Compound; Symmetry; System; Functional; Remark; Result
SiC (silicon carbide); P63mc; N substituting for Si at the C-core vacancy-type Frank partial dislocation, 4H polytype, Burgers vector 1/4[0001], line along ⟨11-20⟩, fault plane (0001), lowest core structure found, one defect per 12.3 Å of line; dielectric-dependent r2SCAN hybrid on r2SCAN geometries; "the same calculation in r2SCAN missed its lab check in Si; the clean core has a lower form, which was corrected for"; binding energy to the dislocation (positive if they attract, charge +1) 3.96 eV
Si (silicon); Fd-3m; Mn_i at the 90° Shockley partial, Burgers vector 1/6⟨112⟩, line along ⟨110⟩, glide plane (111), core structure: glide set, with the double-period reconstruction, one defect per 15.4 Å of line; HSE06 on r2SCAN geometries; the same calculation in r2SCAN missed its lab check; "binding energy to the dislocation (positive if they attract, charge +1) 0.40 eV; binding energy to the dislocation (positive if they attract, charge +2) 0.43 eV; binding energy to the dislocation (positive if they attract, charge 0) 0.39 eV"